DFT results

With r²SCAN ΔSCF on r²SCAN+rVV10 geometries, we obtain for a surface Zr atom (bonded to 7 O; 2.0 Å below the surface's top heavy atom; one of 6 alike) of hydroxylated monoclinic ZrO2(-111), with 4.5 bridging OH per nm² (remark: its lab check passed, but had no case like this; less sure for a transition metal in a compound) a core-level Zr 3d5/2 binding-energy shift (relative to the substrate's own line) of 0.14 eV, an initial-state part of the Zr 3d5/2 shift (relative to the substrate's own line) of 0.04 eV and a final-state (screening) part of the Zr 3d5/2 shift (relative to the substrate's own line) of 0.10 eV.